First-principles data

hybrid DFT (HSE06) predicts that an O vacancy near the interface of SiO2 on the polar faces of 4H-SiC (model 3) (1.9 Å into the amorphous SiO2 from interface 1, the Si face, (0001), of 4H-SiC against SiO2, total charge 0, reaction: Si-Si + H2 → Si-H + H-Si) (remark: one path at one site in one model; the reactants have a lower arrangement; not checked against measurements) has a barrier for the forward reaction of 1.79 eV and a reaction energy (negative = exothermic) of -0.85 eV.